r2SCAN+rVV10 run on yttrium-doped Hf0.5Zr0.5O2 in the polar Pca2_1 phase, Y on 6.25% of cation sites with compensating V_O on 1.56% of O sites, (001) film, -3% epitaxial strain, one Hf15Zr15Y2O63 SQS supercell finished: effective coordination number of Y = 6.3, mean bond length of Y = 2.232 Å, effective coordination number of Hf = 6.7, mean bond length of Hf = 2.107 Å, effective coordination number of Zr = 6.7, mean bond length of Zr = 2.119 Å